Q: What does r2SCAN meta-GGA give for La₄Re₆O₁₉ in I23?
A: The shear elastic modulus is 66.4 GPa, the Young's modulus is 171 GPa, the transverse contraction ratio is 0.29, the ρ is 8.85 g/cm3, the B is 134 GPa and the A^U is 0.65.